Calculated properties

MnFe$_{2}$Ni (space group P4/mmm, #123), -1.6% biaxial strain in the (001) plane / vdW-DF-cx (remark: doubtful) / electronic density of states near the Fermi level (within about 0.2 eV) 1.113 states/eV per atom / average Fermi velocity 3.088 10⁵ m/s / spin polarisation of the electronic states near the Fermi level 3.54 % / highest spin moment of any atom 1.697 μB
Ba$_{3}$CaLa$_{2}$N$_{4}$ (space group Pm, #6), at 6 GPa / r²SCAN / electronic density of states near the Fermi level (within about 0.2 eV) 0.273 states/eV per atom
La$_{2}$Hg$_{6}$SiGe (space group Amm2, #38) / SG4 / electronic density of states near the Fermi level (within about 0.2 eV) 0.323 states/eV per atom
TiSe (titanium monoselenide) (space group Pnma, #62), -0.8% uniaxial strain along [001] / PBEsol / electronic density of states near the Fermi level (within about 0.2 eV) 0.543 states/eV per atom / strain-induced change in total energy 0.387 meV per atom / uniaxial tensile stress (negative in compression) -0.884 GPa
Y$_{2}$Pt$_{2}$In (space group Immm, #71), on the lattice of Y2Ni2In / BEEF-vdW / electronic density of states near the Fermi level (within about 0.2 eV) 0.646 states/eV per atom
LaZnGe (space group P63/mmc) / HSE06 / electronic density of states near the Fermi level (within about 0.2 eV) 0.566 states/eV per atom / G$_{H}$ 58.62 GPa / VRH Young's modulus 139.5 GPa / elastic modulus C$_{11}$ 170.4 GPa / elastic modulus C$_{12}$ 40.77 GPa / elastic modulus C$_{13}$ 37.63 GPa
Ca$_{3}$Mg$_{3}$In$_{2}$Ga (space group P$\bar{6}$2m, #189) / SOGGA (remark: doubtful) / electronic density of states near the Fermi level (within about 0.2 eV) 0.515 states/eV per atom
Ba3LaZn4 (space group P4/mmm) / r²SCAN / electronic density of states near the Fermi level (within about 0.2 eV) 0.794 states/eV per atom